Calculated properties

Task: estimate the HSE06 result for the (11-20) surface of TaMo5 (P-3m1) (6.7 Å film).
Answer: work function 4.78 eV